Calculated properties

| Compound | Symmetry | Method | Direct-transition absorption onset at α = 1 × 10⁴ cm⁻¹ [eV] | Calculated excess of the optical onset over the energy gap [eV] | Direct-transition absorption onset at α = 10 × 10⁴ cm⁻¹ [eV] | Direct optical absorption coefficient α at λ = 589 nm [per μm] | Ideal solar cell efficiency for a 0.5 μm thick absorber with direct absorption only [%] |
|---|---|---|---|---|---|---|---|
| Ba₃Si₆O₁₂N₂ | P3̄ | r2SCAN shifted to the HSE06 gap | 7.14 | 0.79 | 8.04 | 0.00 | 0.0 |
| Na₅Gd₄Si₄O₁₆F | I4̄ | r2SCAN shifted to the HSE06 gap | 6.57 | 0.06 | 6.86 | 0.00 | 0.0 |
| Ba₃Sb₂O₈ | R3̄m | r2SCAN shifted to the HSE06 gap | 4.71 | 0.04 | 5.24 | 0.00 | 0.0 |
| KNa₂CeBr₆ | R3 | r2SCAN+U shifted to the HSE06 gap | 6.25 | 1.39 | 6.45 | 0.00 | 0.0 |
| Ba₂ScGaS₅ | Cmc2₁ | r2SCAN+rVV10 shifted to the HSE06 gap | 2.99 | 0.15 | 3.83 | 0.00 | 4.6 |
| Cu4HfS4 | I-42m | r2SCAN shifted to the HSE06 gap | 2.96 | 0.04 | 3.49 | 0.00 | 4.9 |
| brüggenite (Ca(IO₃)₂·H₂O) | - | r2SCAN shifted to the HSE06 gap | 5.18 | 0.07 | 5.61 | 0.00 | 0.0 |
| Na₂YbMoO₄(PO₄) | Ibca | r2SCAN shifted to the HSE06 gap | 5.00 | 0.02 | 8.73 | 0.00 | 0.0 |
| BaCdScF₇ | Cmcm | r2SCAN shifted to the HSE06 gap | 7.52 | 0.36 | 8.27 | 0.00 | 0.0 |
| Cs₂RbNpBr₆ | P2₁/c | r2SCAN+rVV10 shifted to the HSE06 gap | 4.87 | 1.06 | 5.06 | 0.00 | 0.0 |
| C₁₀H₁₄O₅ | P1̄ | r2SCAN+rVV10 shifted to the HSE06 gap | 4.53 | 0.00 | 4.54 | 0.00 | 0.0 |
| Li₂AcAlO₄ | I4̄2m | r2SCAN shifted to the HSE06 gap | 6.03 | 0.15 | 6.92 | 0.00 | 0.0 |
| Sr2Mg3F10 | C2/m | r2SCAN shifted to the HSE06 gap | 9.43 | 0.23 | 10.19 | 0.00 | 0.0 |
| ScSbO4 | P21/c | r2SCAN shifted to the HSE06 gap | 4.70 | 0.61 | 5.55 | 0.00 | 0.0 |
| RaTi(AsO₄)₂ | C2/m | r2SCAN shifted to the HSE06 gap | 4.82 | 0.41 | 5.13 | 0.00 | 0.0 |
| paracelsian (barium aluminosilicate) | - | r2SCAN shifted to the HSE06 gap | 7.71 | 1.01 | 8.30 | 0.00 | 0.0 |
| Li₅AmO₅ | C2/m | r2SCAN shifted to the HSE06 gap | 3.53 | 0.40 | 4.68 | 0.00 | 1.4 |
| ordered Ga₀.₂₅Al₀.₇₅N | Pm | r2SCAN shifted to the HSE06 gap | 4.95 | 0.02 | 5.73 | 0.00 | 0.0 |
| Cs₂SiOSe₂ | C2/m | r2SCAN+rVV10 shifted to the HSE06 gap | 4.16 | 0.28 | 4.52 | 0.00 | 0.0 |
| Al(H₂PO₂)₃ | C2/c | r2SCAN shifted to the HSE06 gap | 7.68 | 0.29 | 7.97 | 0.00 | 0.0 |
| LaBi₃Fe₄O₁₂ | Pm | r2SCAN+U shifted to the HSE06 gap | 3.32 | 0.21 | 3.45 | 0.00 | 2.1 |
| AcAlTeO6 | P-31c | r2SCAN shifted to the HSE06 gap | 5.84 | 0.54 | 6.19 | 0.00 | 0.0 |
| calcite-type cadmium carbonate | - | r2SCAN shifted to the HSE06 gap | 5.99 | 1.25 | 6.71 | 0.00 | 0.0 |
| ordered Rb₀.₆₂₅K₀.₃₇₅H | R3̄m | r2SCAN+rVV10 shifted to the HSE06 gap | 4.01 | 0.03 | 4.25 | 0.00 | 0.0 |
| K₂CoBr₄ | P2₁/m | r2SCAN+U+rVV10 shifted to the HSE06 gap | 4.33 | 0.09 | 4.49 | 0.00 | 0.0 |
| KAgThCl₆ | P3̄1c | r2SCAN+rVV10 shifted to the HSE06 gap | 5.33 | 0.03 | 5.51 | 0.00 | 0.0 |
| HgHfCl6 | R-3 | r2SCAN+rVV10 shifted to the HSE06 gap | 3.65 | 0.23 | 4.14 | 0.00 | 0.8 |
| Rb₂TiBr₂Cl₄ | I4/mmm | r2SCAN+rVV10 shifted to the HSE06 gap | 3.11 | 0.16 | 3.34 | 0.00 | 3.6 |
| C₆H₁₃NO₂ | P1 | r2SCAN+rVV10 shifted to the HSE06 gap | 6.91 | 0.09 | 7.80 | 0.00 | 0.0 |
| RhSbO₄ | Imma | r2SCAN shifted to the HSE06 gap | 3.76 | 0.44 | 3.88 | 0.00 | 0.4 |
| TlInF6 | P-31c | r2SCAN shifted to the HSE06 gap | 5.14 | 0.47 | 5.80 | 0.00 | 0.0 |
| rubidium fluorosulfite (RbSO₂F) | P2₁/m | r2SCAN shifted to the HSE06 gap | 5.81 | 0.00 | 5.89 | 0.00 | 0.0 |